Ge on the As site in rock-salt indium arsenide (site fraction 1/16) was studied in r2SCAN+D3(BJ)+SOC, where its substitution energy equals 0.83 eV. Within r²SCAN, monoclinic Sn₂BiSbSe₅ in Cm is found to have a formation energy of -0.34 eV per atom. Se on the Cl site (next to 1 V) in orthorhombic K₂VCl₃F in Immm (site fraction 1/15) was studied in r²SCAN (remark: not the ground state), where its calculated gap between filled and empty levels equals 0.148 eV. MoCoGa in I4mm was studied in PET-OMat-S (machine-learned potential), where its shear modulus (Hill average) equals 84.12 GPa, its Young's modulus (Hill average) equals 219.1 GPa, its elastic constant C11 equals 294.9 GPa, its elastic constant C12 equals 115.0 GPa, its elastic constant C13 equals 154.8 GPa and its elastic constant C33 equals 226.6 GPa. Within HSE, tetragonal Ag₈As in I4/mmm (remark: doubtful: it includes the strain energy of another functional's geometry) is found to have a formation energy of 0.04 eV per atom. Ga on the Sn site in stannite Cu₂HgSnS₄ (site fraction 1/4) was studied in r²SCAN (remark: doubtful: two programs disagree under PBEsol), where its mean distance from the doped site to its 4 nearest neighbours equals 2.299 Å. Within r²SCAN, a neutral Ge-on-Ta antisite (14-fold site) in monoclinic Hf₂Ta₃Ge₄ in P2₁/c (36 atoms per supercell, pure elements as reference) is found to have a formation energy of 4.16 eV. The (100) surface of tetragonal uranium oxysulfide in P4/nmm (5.6 Å thin film) was studied in r²SCAN, where its ionization potential equals 4.63 eV. Cr on the vanadium site in hexagonal V₂CS in P6₃/mmc (site fraction 1/16) was studied in mBEEF (remark: doubtful: it includes the strain energy of another functional's geometry), where its substitution energy equals 0.95 eV. Within GGA-PBEsol, the (100) surface of orthorhombic V₄WRu in Cmmm (4.2 Å thin film) is found to have a density of states within about 0.2 eV of the Fermi level of 1.353 states/eV per atom. Within HSE, the (110) surface of monoclinic lanthanum disilicate in C2/m (11.4 Å thin film) is found to have an electron affinity of 1.04 eV. A neutral F monovacancy (site 1 of 6) in a sheet of ZnBi₂F₁₂ (supercell of 30 atoms) was studied in GGA-PBEsol (remark: doubtful), where its net spin moment of the cell equals 0.500 μB and its largest spin moment on one atom equals 0.091 μB. orthorhombic Rb₂AgVSe₄ in Fddd was studied in r2SCAN+rVV10, where its calculated smallest direct gap equals 1.389 eV. Within GGA-PBEsol, the (010) surface of Mg2Cd2ZnS5 in Cm (4.0 Å film) is found to have a calculated band gap of 2.76 eV. Within HSE, the (001) surface of orthorhombic Fe₃N₂ in Pnma (11.0 Å thin film) is found to have a calculated band gap of 0.00 eV. W on the Nb site in orthorhombic Cs₅Nb₂S₄Cl₉ in Immm (site fraction 1/4) was studied in HSE, where its calculated widest gap near the Fermi level equals 1.943 eV, its calculated gap between filled and empty levels equals 0.788 eV, its net spin moment of the cell equals 1 μB and its largest spin moment on one atom equals 0.255 μB.